formula & symmetry & method & remark & energy of formation [eV per atom] & experiment \\
\hline
YIn₂AlO₆ & #146 & DFT-PBE & doubtful: it includes the strain energy of another functional's geometry & -2.30 & - \\
BaRuBi₂ & #139 & DFT (r2SCAN) & doubtful: it includes the strain energy of another functional's geometry & -0.38 & - \\
B₄N₃P & #25 & MACE-MPA-0 (machine-learned potential) & doubtful: it includes the strain energy of another functional's geometry & -0.57 & - \\
TiAs & #216 & DFT (LDA) & doubtful: it includes the strain energy of another functional's geometry & -0.22 & TiAs (P63/mmc): formation enthalpy = -35.8 kcal/mol, or -0.776 eV/atom (298 K) \\
Ho₆Co₂Ga & #71 & DFT-PBE & - & -0.30 & - \\
Ge2Si3C3Sn2 & R3m & DFT (LDA) & doubtful: it includes the strain energy of another functional's geometry & 0.41 & - \\
SnSi₂ & #141 & DFT (r2SCAN) & - & 0.39 & - \\
ZrTe & #225 & MACE-MPA-0 (machine-learned potential) & - & -0.52 & - \\
SbAlP₂ & #160 & DFT-PBE & - & -0.09 & - \\
TaSbSe₅ & #107 & DFT-PBE & - & 0.04 & - \\
PbS & Cmcm & DFT-PBE & doubtful: it includes the strain energy of another functional's geometry & -0.51 & PbS (Fm-3m): formation enthalpy = -100 kJ/mol (298 K) \\
Sn₂Si₄CGe₅ & #1 & DFT (r2SCAN) & - & 0.18 & - \\
Lu2Zn17 & R-3m & SevenNet-0 (machine-learned potential) & - & -0.21 & - \\
Ti₂V₂Si₃Hf & #47 & DFT (r2SCAN) & - & -0.40 & - \\
CsKWF₆ & #216 & PW91 & doubtful: it includes the strain energy of another functional's geometry & -2.53 & - \\
Zn₆Se₃TeS₂ & #3 & DFT-PBE & doubtful: it includes the strain energy of another functional's geometry & -0.50 & - \\
ScGaO3 & P63/mmc & SevenNet-0 (machine-learned potential) & - & -2.73 & - \\
Ca₈ZnCuO₁₀ & #166 & MACE-MPA-0 (machine-learned potential) & - & -2.64 & - \\
CdZn7S6Te2 & P3m1 & DFT (r2SCAN) & doubtful: it includes the strain energy of another functional's geometry & -0.81 & - \\
MgZnAl₄O₈ & #216 & MACE-MPA-0+D3(BJ) (machine-learned potential) & - & -3.03 & - \\
WReO6 & P4/mmm & LAK & doubtful: it includes the strain energy of another functional's geometry & -2.04 & - \\
Cd₆SSe₄Te & #156 & DFT-PBE & - & -0.59 & - \\
Ta4WVC6 & P3m1 & DFT-PBE & - & -0.47 & - \\
LiPdCrF₆ & #163 & PBE+U & - & -2.55 & - \\